DFT results

Within r²SCAN, tetragonal Gd$_{4}$Cu$_{2}$O (space group I4/mmm, No. 139) (remark: the magnetic order is undecided) is found to have a magnetic moment of 0.00 μB/atom.
trigonal ordered GaSe$_{0.25}$S$_{0.75}$ (space group P$\bar{3}$m1, No. 164) was studied in HSE06, where its formation energy equals -0.74 eV/atom.
orthorhombic Gd(CN$_{2}$)F (space group Pnma, No. 62) was studied in HSE06, where its calculated band gap equals 4.58 eV.
trigonal Ac$_{3}$O$_{4}$ (space group P$\bar{3}$m1, No. 164) was studied in r²SCAN, where its volume equals 20.7 Å³/atom.
rhombohedral RaB$_{2}$O$_{4}$ (space group R$\bar{3}$c, No. 167) was studied in r2SCAN+rVV10, where its shear modulus equals 13 GPa and its Young's modulus equals 35 GPa.
Within r²SCAN, the orthorhombic Mn$_{2}$FeRh$_{4}$Sn(100) surface (space group Pmmn, No. 59) is found to have a work function of 4.56 eV.
Within r2SCAN+D4, monoclinic Pt$_{2}$GaSe$_{6}$ (space group C2/m, No. 12) is found to have a shear modulus of 28 GPa and a Young's modulus of 71 GPa.
RbKHfO2(O2) (space group P-1) (no spin) was studied in r²SCAN, where its volume equals 17.3 Å³/atom.
Within r2SCAN+U, CdNiPt3O8 (space group R-3m) is found to have a formation energy of -0.88 eV/atom.
orthorhombic WFeAl$_{2}$Si$_{2}$ (space group Pmma, No. 51) was studied in HSE06, where its calculated least direct gap equals 0.61 eV.
tetragonal Fe$_{2}$Co (space group I4/mmm, No. 139) was studied in r²SCAN, where its formation energy equals -0.17 eV/atom.
Within r²SCAN, rhombohedral K$_{3}$B$_{9}$C$_{19}$N$_{4}$ (space group R3m, No. 160) is found to have a density of 1.91 g/cm³, an energy above competing phases of 67 meV/atom, a cohesive energy of 6.71 eV/atom and a states at Fermi level of 0.16 per eV per atom.
tetragonal Ba$_{4}$Bi$_{2}$O (space group I4mm, No. 107) was studied in r2SCAN+rVV10, where its density equals 6.28 g/cm³, its energy above competing phases equals -60 meV/atom and its cohesive energy equals 4.12 eV/atom.
Within HSE06, monoclinic Li$_{7}$Ag$_{2}$As$_{3}$ (space group Cc, No. 9) is found to have a calculated least direct gap of 1.29 eV and a calculated band gap with spin-orbit coupling of 1.22 eV.
the orthorhombic Hf$_{3}$NiSb$_{7}$(100) surface (space group Pnma, No. 62) was studied in RPBE, where its adsorption energy of H by RPBE equals 0.04 eV.
Within HSE06, cubic LiSr$_{4}$B$_{3}$N$_{6}$ (space group Im$\bar{3}$m, No. 229) is found to have a calculated band gap of 3.21 eV.